formula	system	theory	remark	intensity-weighted ⟨ν̃_harm⟩ [cm^-1]	0→1 transition wavenumber (Morse oscillator estimate) [cm^-1]	harmonic wavenumber after deuteration (H → D) [cm^-1]
α-cristobalite SiO2(101) surface with 4.9 single silanol groups per nm²	band of the antisymmetric C-H stretch of CH3 bonded to O (2 modes per cell) at the reacting site after the step O-H* + Hf(MeCp)2Me(OMe) → O-Hf(MeCp)2(OMe)* + CH4, 1.6 nm² supercell	r2SCAN+rVV10	such values missed their lab check in r2SCAN+rVV10; the product may have lower forms	3056	2925	2266